Computed values

## 3R-like WSi2N4 homobilayer with the stacking sequence AbBcBbA BcCaCcB, notation starts at the bottom, capitals mark anions, charge added by symmetric dual gating, carriers thermalized at 300 K, structure kept fixed, step is the potential change from the lower vacuum to the upper, each extrapolated to the plane centered between the outermost atoms
rev-vdW-DF2 results
remark: the same calculation in r2SCAN+rVV10 missed its lab check
out-of-plane potential step at electron sheet concentration ns = 3×10¹³ cm⁻²: 15.2 mV

## amorphous indium gallium zinc oxide with an atomic ratio of In:Ga:Zn = 10:1:1, H atom (of a hydroxyl; nearest O at 0.985 and 1.75 Å; its O has In at 2.16 Å (which has 6 O), In at 2.16 Å (6 O), Zn at 2.39 Å (5 O)) at interstitial H (charge +1; as a hydroxyl; nearest metals Zn at 2.2 Å, In at 2.5 Å, In at 2.6 Å, In at 2.7 Å and In at 2.9 Å)
r2SCAN results
remark: such values missed their lab check, which had only other elements; a learned potential made the glass
NQCC C_Q for ²H: 0.228 MHz
quadrupole asymmetry parameter η: 0.01

## formation of adsorbed EtCp and SiI2 from adsorbed cyclo[C(CH2CH3)(SiI2)CHCHCHCH] on silicon-terminated IrSi(011) (axis convention b < a < c)
rev-vdW-DF2 results
remark: this method missed its lab check; a lower path, on which other bonds change too, may exist
ETS − EIS, with the adsorbed reactant as initial state: 1.00 eV

## the gas-phase dissociative ionization e⁻ + CHF2CF2CH2F → CHF2CF2CH2 + F⁺ + 2 e⁻, parent molecule: 1,1,2,2,3-pentafluoropropane
B2GP-PLYP-D3(BJ)//ωB97X-D3(BJ) results
remark: this method's mean absolute error is over its lab check's limit
thermochemical threshold at 0 K: 21.95 eV

## adsorbed CO2 on clean Cu2O(111), adsorbed without dissociation, 0.81/nm²
ωB97M-V//r²SCAN+rVV10 results
remark: distant slab atoms move, so it may depend on the cell's size; the surface is metastable, as it has a lower form
ΔE_ads (negative means binding): -0.44 eV

## one Y atom on free-standing monolayer 1T-PtSe2 with one Se vacancy in the upper face, where it lands from below
r²SCAN+rVV10 results
remark: this method missed its lab check
height relative to the layer mid-plane (negative below): -1.84 Å

## dissociation of adsorbed PF into adsorbed F and P on Mo(110)
rev-vdW-DF2 results
remark: not checked against measurements
ΔE_rxn (species adsorbed separately): -1.05 eV

## HfO2(-111) (monoclinic, clean surface), surface Hf atom (bonded to 6 O, and to O of the adsorbate; 1.4 Å below the adsorbate-free surface's top heavy atom) beside intact adsorbed MoO2Cl2, surface coverage 0.76 nm⁻²
r²SCAN on r²SCAN+rVV10 geometries results
Hf Bader charge (ground state): 2.64 e
Bader charge on Hf in the core-hole state, including the charge of the hole: 2.79 e